First-principles data

| Compound | Space group | Theory | Result |
|---|---|---|---|
| SnRuSbO₆ | No. 102 | r²SCAN | √⟨u_c²⟩ of Sn at 298 K 0.048 Å; rms thermal displacement of Sn atoms normal to the c axis at 298 K 0.056 Å; √⟨u_c²⟩ of Ru at 298 K 0.044 Å; rms thermal displacement of Ru atoms normal to the c axis at 298 K 0.050 Å; √⟨u_c²⟩ of Sb at 298 K 0.046 Å; rms thermal displacement of Sb atoms normal to the c axis at 298 K 0.052 Å |
| UFe₃B₂ | No. 191 | r²SCAN | √⟨u_c²⟩ of U at 298 K 0.064 Å; rms thermal displacement of U atoms normal to the c axis at 298 K 0.068 Å; √⟨u_c²⟩ of Fe at 298 K 0.071 Å; rms thermal displacement of Fe atoms normal to the c axis at 298 K 0.071 Å; √⟨u_c²⟩ of B at 298 K 0.069 Å; rms thermal displacement of B atoms normal to the c axis at 298 K 0.078 Å |
| K₂CoO₂ | No. 14 | r2SCAN+U | rms displacement u_rms of O along [100] at T = 298 K 0.136 Å; root-mean-square displacement of oxygen atoms along b at 298 K 0.150 Å; √⟨u_c²⟩ of O at 298 K 0.133 Å |
| YTiSbO₆ | No. 149 | r²SCAN | √⟨u_c²⟩ of O at 298 K 0.080 Å; rms thermal displacement of O atoms normal to the c axis at 298 K 0.076 Å |
| Ca₅Sb₃F | No. 140 | r2SCAN+rVV10 | √⟨u_c²⟩ of Ca at 298 K 0.113 Å; rms thermal displacement of Ca atoms normal to the c axis at 298 K 0.113 Å; √⟨u_c²⟩ of Sb at 298 K 0.102 Å; rms thermal displacement of Sb atoms normal to the c axis at 298 K 0.097 Å; √⟨u_c²⟩ of F at 298 K 0.092 Å; rms thermal displacement of F atoms normal to the c axis at 298 K 0.109 Å |
| SrMnIrO6 | P312 | r2SCAN+U | √⟨u_c²⟩ of O at 298 K 0.096 Å; rms thermal displacement of O atoms normal to the c axis at 298 K 0.086 Å |
| Mn5SiB2 | I4/mcm | r²SCAN | √⟨u_c²⟩ of Mn at 298 K 0.061 Å; rms thermal displacement of Mn atoms normal to the c axis at 298 K 0.058 Å; √⟨u_c²⟩ of Si at 298 K 0.065 Å; rms thermal displacement of Si atoms normal to the c axis at 298 K 0.058 Å; √⟨u_c²⟩ of B at 298 K 0.069 Å; rms thermal displacement of B atoms normal to the c axis at 298 K 0.066 Å |
| LaRh₂B₂C | No. 139 | r²SCAN | √⟨u_c²⟩ of La at 298 K 0.084 Å; rms thermal displacement of La atoms normal to the c axis at 298 K 0.074 Å; √⟨u_c²⟩ of Rh at 298 K 0.068 Å; rms thermal displacement of Rh atoms normal to the c axis at 298 K 0.066 Å; √⟨u_c²⟩ of B at 298 K 0.074 Å; rms thermal displacement of B atoms normal to the c axis at 298 K 0.083 Å |
| YVSe₄ | No. 2 | r2SCAN+rVV10 | rms displacement u_rms of Se along [100] at T = 298 K 0.130 Å; root-mean-square displacement of selenium atoms along b at 298 K 0.143 Å; √⟨u_c²⟩ of Se at 298 K 0.140 Å |
| ZrTi2O6 | Cm | r²SCAN | rms displacement u_rms of Zr along [100] at T = 298 K 0.079 Å; root-mean-square displacement of zirconium atoms along b at 298 K 0.086 Å; √⟨u_c²⟩ of Zr at 298 K 0.061 Å; rms displacement u_rms of Ti along [100] at T = 298 K 0.062 Å; root-mean-square displacement of titanium atoms along b at 298 K 0.062 Å; √⟨u_c²⟩ of Ti at 298 K 0.067 Å |
| BaVO₃ | No. 1 | r2SCAN+U | rms displacement u_rms of Ba along [100] at T = 298 K 0.077 Å; root-mean-square displacement of barium atoms along b at 298 K 0.076 Å; √⟨u_c²⟩ of Ba at 298 K 0.087 Å; rms displacement u_rms of V along [100] at T = 298 K 0.070 Å; root-mean-square displacement of vanadium atoms along b at 298 K 0.073 Å; √⟨u_c²⟩ of V at 298 K 0.066 Å |
| CdSb₂O₆ | No. 162 | r²SCAN | √⟨u_c²⟩ of Cd at 298 K 0.079 Å; rms thermal displacement of Cd atoms normal to the c axis at 298 K 0.083 Å; √⟨u_c²⟩ of Sb at 298 K 0.074 Å; rms thermal displacement of Sb atoms normal to the c axis at 298 K 0.058 Å; √⟨u_c²⟩ of O at 298 K 0.086 Å; rms thermal displacement of O atoms normal to the c axis at 298 K 0.079 Å |